orthorhombic CuMg4Sr (Pmma, No. 51) by r2SCAN → bulk modulus B 36 GPa
Y5ZrIr6 (Cmmm) by r2SCAN → reflectivity at 450 nm 34 %, reflectivity at 550 nm 46 %, reflectivity at 633 nm 60 %, reflectivity at 650 nm 61 %
tetragonal B2NiRuY (I-4m2, No. 119) by r2SCAN → N(EF) 0.30 per eV per atom
triclinic Fe6O34P8Rb7Sm (P-1, No. 2) by HSE06 (remark: 4f levels left out) → computed bandgap 3.70 eV